(121) tetragonal TaNb4Mn4P4 surface (space group I4/m, #87) / r²SCAN / surface formation energy 2.00 J m⁻²
tetragonal pentatungsten trisilicide (W5Si3) (space group I4/mcm, #140), (111) facet / r²SCAN / surface formation energy 2.58 J m⁻²
(01-15) rhombohedral NaLiSn2 surface (space group R-3m, #166) / r²SCAN (remark: perhaps lowered by a distortion) / surface formation energy 0.33 J m⁻²
Pt2MnGa (space group I4/mmm), (114) surface / r²SCAN / surface formation energy 1.56 J m⁻²
hexagonal strontium dioxide (SrO2) (space group P63/mmc, #194), (10-11) facet / r²SCAN / surface formation energy 0.26 J m⁻²
(112) tetragonal BaMn2N2 surface (space group I4/mmm, #139) / r²SCAN / surface formation energy 1.03 J m⁻²
(100) cubic MnNiAs surface (space group F-43m, #216) / r²SCAN / surface formation energy 1.42 J m⁻²
Sc12Ni5In (space group Immm), (111) surface, no spin / r²SCAN / surface formation energy 1.45 J m⁻²
(110) tetragonal CuMg2AlTe4 surface (space group I-42m, #121) / r2SCAN+rVV10 / surface formation energy 0.48 J m⁻²
tetragonal lithium aluminium oxide (LiAlO2) (space group I-42d, #122), (112) facet / r2SCAN+rVV10 / surface formation energy 1.99 J m⁻²
(0001) trigonal NaBaAsO4 surface (space group P3m1, #156) / r²SCAN / surface formation energy 0.58 J m⁻²
(210) cubic HfMn surface (space group Pm-3m, #221) / r²SCAN (remark: perhaps lowered by a distortion) / surface formation energy 1.71 J m⁻²
(001) triclinic Sr2Ca2MnTiGe2O12 surface (space group P1, #1) / r²SCAN / surface formation energy 1.28 J m⁻²
(01-15) rhombohedral Hf3CN surface (space group R3m, #160) / r²SCAN / surface formation energy 1.82 J m⁻²
(101) triclinic K3Mg4Ga4(NO)F24·H2O surface (space group P1, #1) / r²SCAN / surface formation energy 0.46 J m⁻²
(110) orthorhombic BaSrZr2O6 surface (space group Cmmm, #65) / r²SCAN / surface formation energy 1.29 J m⁻²
(100) tetragonal KNi6O12 surface (space group I4/m, #87) / r²SCAN / surface formation energy 0.75 J m⁻²
(11-21) hexagonal NbMnSi surface (space group P-62m, #189) / r²SCAN / surface formation energy 2.23 J m⁻²
orthorhombic dimagnesium silicate (Mg2SiO4) (space group Pnma, #62), (110) facet / r²SCAN / surface formation energy 1.04 J m⁻²
(114) orthorhombic Mn3FeIr2 surface (space group Imma, #74) / r²SCAN / surface formation energy 2.29 J m⁻²
BNO4 (space group P21), (201) surface / r2SCAN+rVV10 / surface formation energy 0.12 J m⁻²
monoclinic antimony dioxide (SbO2) (space group C2, #5), (101) facet / r²SCAN (remark: may be polar) / surface formation energy 0.46 J m⁻²
orthorhombic molybdenum monocarbide (MoC) (space group Amm2, #38), (015) facet / r²SCAN / surface formation energy 3.49 J m⁻²
Mg5Nb3O12 (space group R3c), (12-32) surface / PBEsol / surface formation energy 1.36 J m⁻²
(001) orthorhombic MnScTiS4 surface (space group Imma, #74) / r²SCAN / surface formation energy 0.65 J m⁻²
(101) marcasite-type cobalt diselenide surface / r²SCAN / surface formation energy 0.45 J m⁻²
(111) monoclinic Mg2NbN3 surface (space group Cc, #9) / r²SCAN / surface formation energy 1.78 J m⁻²
(001) tetragonal Ba3Ti2S6 surface (space group I4/mmm, #139) / r²SCAN / surface formation energy 0.26 J m⁻²
chalcopyrite BeCN2 (space group I-42d), (102) surface / r²SCAN / surface formation energy 2.03 J m⁻²
(105) orthorhombic SrMg2Se4 surface (space group Immm, #71) / r2SCAN+rVV10 / surface formation energy 0.54 J m⁻²
(103) C11b niobium disilicide surface / r²SCAN / surface formation energy 1.82 J m⁻²
(311) orthorhombic K2MgPb surface (space group Cmcm, #63) / r²SCAN / surface formation energy 0.38 J m⁻²